rev-vdW-DF2 predicts that Ir(acac)3 adsorbed on Ir(211) precovered with 1.1 acac per nm² (1.82 nm² cell, acac: acetylacetonate) has a minimum bond length from adsorbed-species carbon to surface iridium of 2.15 Å, a minimum bond length from adsorbed-species oxygen to surface iridium of 2.08 Å, a longest intra-adsorbate C-C bond length of 1.51 Å, a largest Ir-O bond length inside the adsorbate of 2.04 Å and a largest C-O bond length inside the adsorbate of 1.41 Å.